First-principles data

r2SCAN shifted to the HSE06 gap gives TlCoHfS3 (P21/m) a long-wavelength index of refraction of 2.92, an electronic part of the relative permittivity (ε_el) of 8.51, a real refractive index (589 nm) of 3.12, a long-wavelength birefringence of 0.375, an optical birefringence at 589 nm of 0.353 and a direct absorption onset at α = 1 μm⁻¹ of 1.41 eV.
r²SCAN predicts that Nb2PtAu (Cmmm) has a DOS at the Fermi level (SOC included) of 0.54 per eV per atom.